Simulation summary

(100)-oriented SnSi$_{2}$ surface in #119, d$_{slab}$ = 4.1 Å, hydrogen termination
functional: PBEsol
conduction band minimum below the vacuum level: 3.51 eV

YAl2N3 in Cmc21, (110) surface, 15.0 Å film
functional: LDA
remark: doubtful: it includes the strain energy of another functional's geometry
E$_{surf}$: 1.91 J/m²

(010)-oriented Sc$_{2}$YN$_{3}$ surface in #71, 4.6 Å slab
functional: LDA
conduction band minimum below the vacuum level: 3.05 eV

PtTe in #166, antimony atom occupying a tellurium lattice site, 1/14 substitution
functional: r²SCAN+D3(BJ)
remark: doubtful
substitutional energy: 0.15 eV

ordered Zr$_{0.5}$Ti$_{0.5}$Si$_{2}$ in #38, molybdenum atom occupying a titanium lattice site, 1/5 substitution
functional: PBE
density of electronic states g(E) within roughly 0.4 eV on either side of the Fermi level: 0.343 states/eV per atom

(010)-oriented baddeleyite-type TaNO surface, 5.1 Å slab
functional: r²SCAN+D3(BJ)-ATM
valence band maximum below the vacuum level: 3.26 eV

(110)-oriented strontium carbonate surface in #62, 11.2 Å slab
functional: PBE
E$_{surf}$: 0.52 J/m²

O1-cobalt dioxide in #164
functional: rev-vdW-DF2
density of electronic states g(E) within roughly 0.4 eV on either side of the Fermi level: 0.899 states/eV per atom
spin polarization near the Fermi level: -34.60 %
maximum site-projected spin moment: 0.497 Bohr magnetons